First-principles data

N_O in a-InGaZnO4, mean over sites by HSE06 (remark: a learned potential made the glass; not checked against measurements, and a related check on crystals missed; a single hole may be bound too weakly) -> transition level ε(0/+) measured down from the CBM 1.01 eV, transition level ε(−/0) measured down from the CBM 0.84 eV, transition level ε(0/+) measured from the VBM 1.48 eV, transition level ε(−/0) measured from the VBM 1.65 eV